{"compound": "cleavage of the VI–I bond in gas-phase VI₂", "method": "r2SCAN-D4//ωB97X-D3(BJ)", "remark": "not checked against measurements", "BDE(0 K) [eV]": 3.33}
{"compound": "gas-phase dissociation Ga(vinyl)2 → Ga(vinyl) + C2H3", "method": "PBE0-D3(BJ)//ωB97X-D3(BJ)", "remark": "not checked against measurements", "BDE(0 K) [eV]": 1.78}